r²SCAN predicts that Pt₃In₈Ga (111) (#221) (slab thickness = 3.7 Å) has a work function of 4.13 eV.
DFT-LDA gives BaCo₂N₂ (101) (#140) (slab thickness = 10.0 Å) a work function of 3.57 eV.
r²SCAN predicts that Ca₂Pd (10-10) (#189) (slab thickness = 13.6 Å) has a work function of 2.59 eV.
GGA-PBEsol predicts that a (100) film of Mg2LaSnGe (about 9 Å thick, with Cd for the outermost Mg) has a work function of 3.33 eV.
BEEF-vdW predicts that Zr₁₀Ga₆N (11-20) (#162) (slab thickness = 8.1 Å) has a work function of 4.40 eV.
r²SCAN+SOC gives AgZn₄ (001) (#12) (slab thickness = 5.5 Å) a work function of 4.15 eV.
r²SCAN+SOC predicts that Zr₂S (11-20) (#164) (slab thickness = 14.1 Å) has a work function of 3.27 eV.
rev-vdW-DF2 gives a sheet of BaPbI (R-3m) (2 layers) (remark: doubtful) a work function of 4.73 eV.